{"compound": "amorphous Al2O3 surface with an OH density of 7.2 nm⁻²", "system": "reaction O-H* + SiH3Cl → O-SiH2Cl* + H2, 10 Pa gas pressure, 1.11 nm² cell", "method": "transition-state theory on r2SCAN+rVV10", "remark": "this method missed its lab check on sticking probabilities; a higher saddle may lie on the way; includes a surface proton's move; one patch of a glass that a learned potential made; other bonds change too; the slab has a lower form; with estimated vibrations", "log10(r_net / s⁻¹) per site at 150 °C, competing reactions neglected": -0.8, "log10(r_net / s⁻¹) per site at 250 °C, competing reactions neglected": -0.7, "log10(r_net / s⁻¹) per site at 350 °C, competing reactions neglected": -0.6, "log10(r_net / s⁻¹) per site at 450 °C, competing reactions neglected": -0.5}